beryllium imide (#129) / PBEsol's harmonic phonons / band gap renormalization at 300 K (fixed lattice): -339 meV / ΔE_g(ZPR) at fixed lattice: -306 meV